Calculated properties

* SrZnOTe (No. 186): PBEsol (remark: doubtful: two programs disagree under PBEsol) birefringence (extraordinary less ordinary index) -0.361